First-principles data

| compound | case | theory | remark | Bader atomic charge q(Ir) in the electronic ground state [e] | Ir Bader charge (core-hole state, incl. hole charge) [e] |
|---|---|---|---|---|---|
| adsorbate-free Ir (111) facet | surface Ir atom (bonded to 9 Ir, and to Ru of the adsorbate; 0.1 Å above the adsorbate-free surface's top heavy atom; one of 3 alike) beside the adsorbed product of the step RuCp2 → Ru(C5H5)* + C5H5*, coverage 0.98 per nm² | r2SCAN on r2SCAN+rVV10 geometries | the product may have lower forms | -0.13 | -0.29 |